HSE06 on r2SCAN geometries run on amorphous InGaZnO4, O atom (bonded to 1 In and 2 Ga; to 2 Ga and 1 Zn without the defect; 2.51 Å from the defect) at an O vacancy (charge 0; the missing O was bonded to 1 In, 1 Ga and 1 Zn; nearest metals Zn at 1.7 Å, Ga at 1.7 Å, In at 2.5 Å, Ga at 2.6 Å and In at 2.9 Å) (remark: such values missed their lab check; a learned potential made the glass; includes a lasting rearrangement of the glass) finished: quadrupole coupling C_Q of ¹⁷O = 5.01 MHz
DFT (PBEsol) run on Al in hcp Ru at the symmetric tilt grain boundary with boundary plane (202̄1) and rotation axis [12̄10], one solute atom per 0.72 nm² (remark: only its sign in r2SCAN was checked against measurements) finished: Rice-Wang change in the work of separation per solute atom (negative if embrittling) (solute left where the cleavage finds it) = -0.62 eV
CCSD(T)//PBE0-D3(BJ) run on gas-phase reaction Al(C2H5)I2 → Al(C2H5)I + I (remark: not checked against measurements) finished: reaction enthalpy at 298 K = 343.5 kJ/mol
optB88-vdW//r2SCAN+rVV10 run on non-crystalline SiO₂ with 4.1 surface OH groups per square nanometer, bis(ethylcyclopentadienyl)ruthenium adsorbed on a full inhibitor layer of (dimethylamino)trimethylsilane (bound by SiMe3(NMe2) + H* → SiC3H9* + C2H7N; 2.8 per nm²), less one molecule per cell,, 1.45 nm² cell (remark: not checked against measurements; one patch of a glass that a learned potential made; the slab has a lower form) finished: molecular adsorption energy (negative if bound) = -1.03 eV
ωB97M-V//ωB97X-D3(BJ) run on the gas-phase dissociation NbF3⁻ → NbF2 + F⁻ (remark: not checked against measurements; a ground state's spin is unsure) finished: dissociation energy at 0 K = 3.45 eV
harmonic transition-state theory on optB88-vdW//rev-vdW-DF2 run on dissociation of Si(CH₃)₃(OC(CH₃)(CHC(CH₃)(O)))* into Si(CH₃)₂(OC(CH₃)(CHC(CH₃)(O)))* and CH₃* on Mo(110) (remark: the same calculation in rev-vdW-DF2 missed its lab check on barriers; it probably has a faster way to split; only an estimate, as no saddle converged) finished: log10 of the forward rate constant in s⁻¹ (200 °C) = 8.6, log10 of the forward rate constant in s⁻¹ (300 °C) = 9.2, log10 of the forward rate constant in s⁻¹ (400 °C) = 9.6, log10 of the backward rate constant in s⁻¹ (300 °C, per site at unit coverages) = 4.5, log10 of the reaction probability per collision from the gas (300 °C) = 0.0
optB88-vdW//rev-vdW-DF2 run on step TiF₂* + H* → TiF* + HF* on the Si-terminated (111) facet of the C54 phase of TiSi₂ (remark: this method puts whole depositions too far uphill) finished: reaction energy (each species adsorbed separately) = 1.27 eV
LAK + Landauer transport run on W-decorated Σ5 (310)[001] symmetric tilt GB in face-centred cubic Rh, substituting for Rh, 4.38 solute atoms per nm² (remark: the same calculation in r2SCAN missed its lab check on pure metals' clean boundaries; may not be converged) finished: specific resistance added to the clean boundary's = 0.145 fΩ m², specific resistance = 0.647 fΩ m², mean electron reflection probability = 60.6 %, Landauer conductance per area = 0.9375 ×10¹⁵ S/m²
optB88-vdW//rev-vdW-DF2 run on the reaction B2* → 2 B* on Si-terminated MnP-type RhSi(011) (axes b < a < c) (remark: not checked against measurements) finished: reaction energy (each species adsorbed separately) = 0.84 eV
PBE0-D3(BJ)//ωB97X-D3(BJ) run on gas-phase dissociative electron attachment e⁻ + SiCl2(py) → SiCl(py)⁻ + Cl, py: pyridine (remark: not checked against measurements) finished: thermochemical threshold energy at 0 K = 3.04 eV
transition-state theory on r2SCAN+rVV10 run on Cl-terminated Si(100)-(2×1), one Cl per dimer atom, etch step Cl2(g) → Cl (held as an anion, near the surface but with no covalent bond to it) + Cl (on the site's own Si and its neighbour Si), with the surface's Si-Si (the named bond) parted (the first reaction of Cl2 near the Si-Si dimer bond of (*Ge)(*Si)(*SiCl)SiCl; Ge in place of one of the site's Si neighbours), 1.18 nm² cell (remark: this method missed its lab check on barriers; another bond may react more easily) finished: log10 of the rate of crossing the barrier in s⁻¹ (from the gas at 1 Torr, per free site, 25 °C) = -5.9, log10 of the rate of crossing the barrier in s⁻¹ (from the gas at 1 Torr, per free site, 250 °C) = -2.3, log10 of the rate of crossing the barrier in s⁻¹ (from the gas at 1 Torr, per free site, 600 °C) = -0.3, log10 of the rate constant of crossing the barrier in s⁻¹ (from the adsorbed state, 25 °C) = 0.9, log10 of the rate constant of crossing the barrier in s⁻¹ (from the adsorbed state, 250 °C) = 5.5
hybrid DFT (HSE06) run on β-gallium oxide, Mn at the Ga position (MnGa), on the 4i site with 6 O neighbours at a mean 2.00 Å finished: distance from the Mn atom to its nearest neighbour, O (charge -1) = 2.05 Å, displacement of the Mn atom from the lattice site (charge -1) = 0.05 Å
B2GP-PLYP-D3(BJ)//ωB97X-D3(BJ) run on gaseous WHCl3⁻, quartet, anion of: trichlorohydridotungsten (remark: the doublet is spin-contaminated, so the true gap may differ much) finished: electronic energy of the doublet relative to the quartet = 0.40 eV
DFT (r2SCAN) run on sinoite (disilicon dinitride oxide), complex formed by B at the Si position and P at the Si position (BSi–PSi), charge 0 finished: Bader charge of O (one atom 0.6 Å from the defect's centre) = -1.48 e, Bader charge of N (mean over 2 atoms 2.4 Å from the defect's centre) = -2.26 e, Bader charge of N (one atom 2.6 Å from the defect's centre) = -2.26 e, Bader charge of N (mean over 2 atoms 2.8 Å from the defect's centre) = -2.25 e, Bader charge of Si (mean over 2 atoms 3.1 Å from the defect's centre) = 3.13 e, Bader charge of N (one atom 3.2 Å from the defect's centre) = -2.24 e
RPBE//rev-vdW-DF2 run on reaction NiCp2* → Ni(cyclo[CCHCHCHCH])(Cp)* + H* on Ni/Si-terminated NiSi(111) precovered with 2.6 Si per nm², 1.54 nm² cell finished: activation barrier from the adsorbed reactant = 1.17 eV, energy of the transition state relative to the gas-phase reactant = 0.73 eV, energy of the transition state less that on the clean surface, both relative to the gas = 0.27 eV
CCSD(T)//ωB97X-D3(BJ) run on the gas-phase dissociative electron attachment e⁻ + mmp → CH3OCH2C(CH3)2⁻ (as loosely held pieces) + O, parent molecule: 1-methoxy-2-methyl-2-propoxyl radical (remark: not checked against measurements) finished: thermochemical threshold energy at 0 K = 2.76 eV